Simulation summary

We ran r2SCAN+rVV10 on tetragonal AgCu$_{2}$AsTe$_{4}$ [I$\bar{4}$, tetragonal] and found that its modulus of elasticity in shear is 16 GPa and its Young's modulus is 43 GPa.